Simulation summary

| Crystal | Case | Theory | Bader charge of the reacting Sc atom at the transition state [e] | Bader charge of the reacting O atom at the transition state [e] | Bader charge of the reacting S atom at the transition state [e] | Bader charge of the reacting F atom at the transition state [e] |
|---|---|---|---|---|---|---|
| clean bixbyite Sc2O3(111) | ligand transfer O* + SF4 → O-SF3* + F*, which hands F to a top Sc atom (originally bonded to 5 O), in-plane supercell area: 1.67 nm2 | r2SCAN+rVV10 | 2.10 | -1.26 | 2.34 | -0.72 |